Calculated properties

Ba4Ru4AsP3F4 (space group I4mm)
functional: PBEsol
mixing enthalpy with respect to P4/nmm BaRuPF and P4/nmm BaRuAsF: -0.427 meV/atom

MgPd₃P (space group P1̄, No. 2), neutral P on the Pd site (P_Pd) (site 1 of 3), 30-atom host supercell, chemical potentials taken from the elemental phases
functional: HSE06
remark: doubtful: it includes the strain energy of another functional's geometry
formation energy E_f: 1.7 eV

TiCu₂Ga (space group Fm3̄m, No. 225), (1 1 0) surface, slab thickness = 8.4 Å
functional: HSE06
near-Fermi-level density of states (DOS, window half-width ≈ 0.2 eV): 0.366 states/eV per atom

tetragonal Zn₃P₂
functional: HSE06
calculated largest gap near EF: 1.165 eV
calculated HOMO-LUMO energy gap ΔEHL: 1.165 eV
measured: band gap = 1.5 eV (tetragonal, direct)

YHo₂Cs₃Se₆ (space group C2/m, No. 12)
functional: r²SCAN
remark: not the ground state
harmonic average of the effective mass of holes over crystal directions: 0.477 m_0
largest local spin magnetic moment μ_spin: 3.884 μ_B

Hf2SeTe3 (space group Pm), sheet, 1 layer
functional: HSE06+D3(BJ)
remark: doubtful: it includes the strain energy of another functional's geometry
formation energy per atom: -0.9 eV atom⁻¹

KNaCdSnS₄ (space group I4̄, No. 82), (1 0 0) surface, slab thickness = 17.4 Å
functional: PBEsol
calculated band gap Eg: 1.9 eV

ordered TlCl₀.₆Br₀.₄ (space group C2/m, No. 12)
functional: PBEsol
CBM effective mass: 0.30 m_0

TiVSi₄ (space group C2/m, No. 12)
functional: SevenNet-l3i5 (machine-learned potential)
remark: without LO-TO splitting
ω_max(Γ): 422 cm-1

Y₃ScAg₂ (space group P4/mmm, No. 123), (1 0 1) surface, slab thickness = 13.6 Å
functional: r²SCAN
workfunction: 3.4 eV

Hf₃NbCN₂ (space group I4mm, No. 107), Si at the C position (Si_C), 1 out of 5
functional: SevenNet-0 (machine-learned potential)
ΔE_sub: 3.0 eV

In₄Ga₄S₃Se₅ (space group P3m1, No. 156), neutral Ga vacancy (V_Ga) (next to 1 In and 3 S), 48-atom host supercell, chemical potentials taken from the elemental phases
functional: r²SCAN+D3(BJ)
formation energy E_f: 2.6 eV

TaNbCrRu, film with its surfaces parallel to the (110) planes, thickness t ≈ 11 Å
functional: SG4
near-Fermi-level density of states (DOS, window half-width ≈ 0.2 eV): 1.001 states/eV per atom

AuCu₂GeTe₄ (space group I4̄2m, No. 121)
functional: HSEsol
near-Fermi-level density of states (DOS, window half-width ≈ 0.4 eV): 0.378 states/eV per atom

NiCu (space group C2/m, No. 12), (0 0 1) surface, slab thickness = 12.7 Å
functional: PBEsol
average nearest-neighbor distance: 2.430 Å
distance between the top and bottom atomic planes of the slab: 11.55 Å
shortest interatomic distance: 2.414 Å

Fr₅RbH₂Cl₄ (space group P3m1, No. 156), pair in the far arrangement
functional: LAK
remark: doubtful: it includes the strain energy of another functional's geometry
defect–defect interaction energy (negative if attractive): 0.036 eV

rocksalt BaO (space group Fm3̄m, No. 225), Si at the O position (Si_O), 6.25% Si-doped
functional: PBEsol
calculated HOMO-LUMO energy gap ΔEHL: 0.000 eV

MnIn2HfO6 (space group R3), neutral In vacancy (site 2 of 2), 40-atom cell, from the pure elements
functional: r²SCAN
remark: doubtful
formation energy E_f: 3.5 eV

NaAuI₃ (space group C2/m, No. 12), (0 1 0) surface, slab thickness = 8.1 Å
functional: HSE06
ionization potential (IP): 7.0 eV

Na₆OTe₂ (space group P3̄m1, No. 164)
functional: r²SCAN
cell parameter a: 6.814 Å
c-axis lattice parameter: 5.199 Å

HfPdGe (space group P31m), Ga substituting for Ge (next to 6 Hf and 3 Pd), 1 in 9
functional: r²SCAN
near-Fermi-level density of states (DOS, window half-width ≈ 0.4 eV): 0.423 states/eV per atom

MgAg6Bi (space group P-6m2), neutral Bi-on-Ag antisite (site 2 of 2), 24-atom cell
functional: TM
near-Fermi-level density of states (DOS, window half-width ≈ 0.4 eV): 0.312 states/eV per atom

Mg₈Bi (space group I4/mmm, No. 139), (1 0 0) surface, slab thickness = 9.7 Å
functional: WC
near-Fermi-level density of states (DOS, window half-width ≈ 0.2 eV): 0.438 states/eV per atom

RuN₂ (space group Pnnm, No. 58)
functional: HSE06
near-Fermi-level density of states (DOS, window half-width ≈ 0.4 eV): 0.240 states/eV per atom